{"formula": "Cs3H5Mn", "sg": "I4/mcm, no. 140", "xc": "WC", "calculated largest gap near EF [eV]": 1.507, "calculated gap between the highest occupied and lowest unoccupied levels [eV]": 1.507}
{"formula": "Br2Se2Zr", "sg": "P-1, no. 2", "case": "neutral Br_i defect, 30-atom cell", "xc": "DD-r2SCANH", "remark": "doubtful", "calculated largest gap near EF [eV]": 1.265}